Calculated properties

DFT (r2SCAN) gives K4IrO5 (P-1) a formation energy of -1.4 eV per atom.